Simulation summary

## CsCuNiF<sub>5</sub> [Imma]
r2SCAN+U results
NN Cu–F separation: 1.86 Å
NN Ni–F separation: 2.01 Å
NN Cs–F separation: 2.98 Å

## TiV<sub>14</sub>Cr [Cmmm]
r2SCAN results
d<sub>NN</sub>(V–V): 2.52 Å
NN Ti–V separation: 2.60 Å
NN V–Cr separation: 2.60 Å

## PdCr<sub>2</sub>O<sub>6</sub> [Pnnm]
r2SCAN+U results
NN Cr–O separation: 1.84 Å
NN Pd–O separation: 1.97 Å

## LiFeN [Pnma]
r2SCAN results
NN Fe–N separation: 1.88 Å
NN Li–N separation: 2.05 Å

## Fe<sub>2</sub>Ni<sub>3</sub>Pt<sub>3</sub> [Pmmm]
r2SCAN results
NN Fe–Ni separation: 2.56 Å
NN Ni–Pt separation: 2.57 Å

## V<sub>12</sub>Fe<sub>3</sub>Ni [Pmmm]
r2SCAN results
d<sub>NN</sub>(V–V): 2.30 Å
NN V–Fe separation: 2.58 Å
NN V–Ni separation: 2.60 Å

## Sc<sub>3</sub>CoNi<sub>2</sub> [Cmmm]
r2SCAN results
NN Sc–Co separation: 2.72 Å
NN Sc–Ni separation: 2.72 Å

## PuRhGa [P-62m]
r2SCAN results
NN Rh–Ga separation: 2.61 Å
NN Pu–Rh separation: 2.89 Å

## K<sub>2</sub>MgHfS<sub>4</sub> [P2/m]
r2SCAN results
NN Hf–S separation: 2.55 Å
NN Mg–S separation: 2.62 Å
NN K–S separation: 3.08 Å

## Pa<sub>4</sub>AmO<sub>10</sub> [R-3m]
r2SCAN results
NN Pa–O separation: 2.14 Å
NN Am–O separation: 2.44 Å

## RbSb [P2<sub>1</sub>/c]
r2SCAN+rVV10 results
d<sub>NN</sub>(Sb–Sb): 2.85 Å
NN Rb–Sb separation: 3.65 Å

## MgTiTa [P4/nmm]
r2SCAN results
NN Ti–Ta separation: 2.79 Å
d<sub>NN</sub>(Mg–Mg): 3.06 Å

## NaLaOsO<sub>6</sub> [P312]
r2SCAN results
NN Os–O separation: 1.85 Å
NN Na–O separation: 2.29 Å
NN La–O separation: 2.43 Å

## MnPd<sub>7</sub>As<sub>2</sub>Te<sub>2</sub> [I4/mmm]
r2SCAN results
NN Pd–As separation: 2.43 Å
NN Pd–Te separation: 2.71 Å
NN Mn–Pd separation: 2.78 Å

## K<sub>3</sub>CeNp<sub>2</sub>O<sub>9</sub> [Cm]
r2SCAN results
NN Np–O separation: 2.00 Å
NN Ce–O separation: 2.16 Å
NN K–O separation: 2.96 Å

## MgCd2O3 [P-3m1]
r2SCAN results
NN Mg–O separation: 2.17 Å
NN Cd–O separation: 2.32 Å

## K<sub>4</sub>CaUSi<sub>4</sub>O<sub>14</sub> [P-4n2]
r2SCAN results
NN Si–O separation: 1.58 Å
NN U–O separation: 1.84 Å
NN Ca–O separation: 2.32 Å
NN K–O separation: 2.72 Å

## BiNiTe [Pmn21]
r2SCAN results
NN Ni–Te separation: 2.57 Å
NN Bi–Ni separation: 2.69 Å

## Cd<sub>2</sub>Ru(CN)<sub>6</sub> [P-31m]
r2SCAN results
NN C–N separation: 1.17 Å
NN Ru–C separation: 2.00 Å
NN Cd–N separation: 2.36 Å

## La<sub>3</sub>Ir<sub>7</sub>Ga<sub>2</sub> [R-3m]
r2SCAN results
NN Ir–Ga separation: 2.53 Å
d<sub>NN</sub>(Ir–Ir): 2.68 Å
NN La–Ir separation: 3.15 Å
NN La–Ga separation: 3.20 Å

## La<sub>3</sub>In<sub>4</sub>Al<sub>2</sub> [C2/m]
r2SCAN results
NN In–Al separation: 2.76 Å
NN La–In separation: 3.31 Å

## Zr<sub>4</sub>AgZn<sub>3</sub> [P4/mmm]
r2SCAN results
NN Zr–Zn separation: 2.89 Å
NN Zr–Ag separation: 2.93 Å

## Bi14O20(SeO4) [P1]
r2SCAN results
NN Se–O separation: 1.65 Å
NN Bi–O separation: 2.09 Å

## CaLaON [P4/mmm]
r2SCAN results
NN Ca–N separation: 2.52 Å
NN La–O separation: 2.52 Å

## CaPdP [Pmc2<sub>1</sub>]
r2SCAN results
NN Pd–P separation: 2.28 Å
NN Ca–P separation: 2.98 Å

## SrCa<sub>2</sub>Pd<sub>9</sub> [R-3m]
r2SCAN results
d<sub>NN</sub>(Pd–Pd): 2.68 Å
NN Ca–Pd separation: 3.07 Å
NN Sr–Pd separation: 3.11 Å

## RbIrPbH<sub>6</sub> [P3m1]
r2SCAN results
NN Ir–H separation: 1.66 Å
NN Pb–H separation: 2.45 Å
NN Rb–H separation: 2.84 Å

## ScHf<sub>2</sub>Co<sub>2</sub> [P4/mbm]
r2SCAN results
NN Hf–Co separation: 2.68 Å
NN Sc–Co separation: 2.86 Å

## Cs2SrP4O12 [I-4]
r2SCAN results
NN P–O separation: 1.48 Å
NN Sr–O separation: 2.62 Å
NN Cs–O separation: 3.00 Å

## Pt<sub>12</sub>Ga<sub>3</sub>Ge [P4/mmm]
r2SCAN results
NN Pt–Ga separation: 2.73 Å
d<sub>NN</sub>(Pt–Pt): 2.76 Å
NN Pt–Ge separation: 2.77 Å

## YCu4Ge2 [Cmmm]
r2SCAN results
NN Cu–Ge separation: 2.38 Å
NN Y–Ge separation: 3.10 Å

## C14H14ClNO5 [P21]
r2SCAN+rVV10 results
NN H–O separation: 0.97 Å
NN C–H separation: 1.08 Å
NN C–O separation: 1.21 Å
NN O–N separation: 1.22 Å
d<sub>NN</sub>(C–C): 1.38 Å
NN C–Cl separation: 1.74 Å